Simulation summary

HfZrTi2Nb2N6 (C2) / r2SCAN / volume: 10.7 Å³ per atom
(010) Pt3Se4Te2 surface (C2/m), 7.7 Å film / r2SCAN+rVV10 / work function: 5.00 eV
Ge3C2 (Cm), B_C (site 3 of 4), 12.5% B / PBE / density of states within about 0.4 eV of the Fermi level: 0.183 states/eV per atom
Hf2ZrS6 (R-3), neutral Zr_Hf, 36-atom cell / PBE+D3(BJ) / calculated widest gap near the Fermi level: 0.751 eV / calculated gap between filled and empty levels: 0.751 eV